DFT results

At the optB88-vdW//rev-vdW-DF2 level, the dissociation of adsorbed H2O into adsorbed OH and H on O-precovered Rh(111) (7.9 O atoms per nm²) (1.01 nm² surface supercell) (remark: the same calculation in rev-vdW-DF2 missed its lab check on clean surfaces' barriers; the barrier may be too high, as the path starts above the reactants' lowest state; the layer rearranges into a higher form than its reference, and a lower one may exist; the search may have missed a lower arrangement of the layer) shows an energy of the transition state relative to the gas-phase reactant of 1.64 eV and an energy of the transition state less that on the clean surface, both relative to the gas of 1.20 eV.
At the rev-vdW-DF2 level, SiH2Br2(ads) → SiHBr2(ads) + H(ads) on C54-TiSi2(131) (Si/Ti termination, a < b < c) (remark: this method missed its lab check; the barrier may be too low, as DFT didn't follow the whole path; it probably has a faster way to split) shows an energy of the transition state relative to the gas-phase reactant of -1.65 eV.
At the rev-vdW-DF2 level, the reaction NH3* → NH2* + H* on Ir(111) precovered with 13.6 F per nm² (1.03 nm² cell) (remark: this method missed its lab check on clean surfaces' barriers; any barrier to entering the layer is left out) shows an energy of the transition state relative to the gas-phase reactant of -0.84 eV.
At the RPBE//rev-vdW-DF2 level, the reaction Ru(C2H5)Cp(CO)2* → Ru(CH3CH)Cp(CO)2* + H* on Ru(0001) precovered with 3.8 NH per nm² (1.59 nm² surface supercell) shows an energy of the transition state relative to the gas-phase reactant of 0.97 eV and an energy of the transition state less that on the clean surface, both relative to the gas of 0.85 eV.
According to rev-vdW-DF2, the dissociation of adsorbed MoCl5 into adsorbed MoCl4 and Cl on O-precovered Mo(110) (6.2 O atoms per nm²) (1.12 nm² surface supercell) (remark: this method missed its lab check on clean surfaces' barriers; the saddle has no imaginary mode on a rigid slab; the layer rearranges into a higher form than its reference, and a lower one may exist) has an energy of the transition state relative to the gas-phase reactant of -5.24 eV.
At the optB88-vdW//rev-vdW-DF2 level, the decomposition of SiCl4* to SiCl3* + Cl* over silicon-terminated tetragonal MoSi2(112) with preadsorbed oxygen (12.1 atoms/nm²) (1.24 nm² surface supercell) (remark: the same calculation in rev-vdW-DF2 missed its lab check on clean surfaces' barriers; the layer has a lower arrangement that the search missed; the surface itself rearranges; may include a further rebuilding of the surface) shows an energy of the transition state relative to the gas-phase reactant of 0.64 eV and an energy of the transition state less that on the clean surface, both relative to the gas of 0.28 eV.
At the RPBE//rev-vdW-DF2 level, the reaction AlH3(N(CH3)3)* → AlH2(N(CH3)3)* + H* on Al-terminated θ-CuAl2(001) precovered with 2.2 dmap per nm² (1.83 nm² cell, dmap: 1-dimethylamino-2-propoxide) (remark: the saddle has no imaginary mode on a rigid slab; the surface itself rearranges) shows an energy of the transition state relative to the gas-phase reactant of 1.18 eV.
At the RPBE//rev-vdW-DF2 level, SiHCl3(ads) → SiHCl2(ads) + Cl(ads) on the W(110) surface (remark: it probably has a faster way to split; the saddle is mainly another motion than the bond's breaking) shows an energy of the transition state relative to the gas-phase reactant of 0.73 eV.
According to RPBE//rev-vdW-DF2, CH2CNH(ads) → CH2CN(ads) + H(ads) on the Cu(111) surface has an energy of the transition state relative to the gas-phase reactant of 0.76 eV.
At the rev-vdW-DF2 level, the reaction AlH2Cl* → AlHCl* + H* on Al/Ir-terminated IrAl(110) (remark: this method missed its lab check) shows an energy of the transition state relative to the gas-phase reactant of -3.50 eV.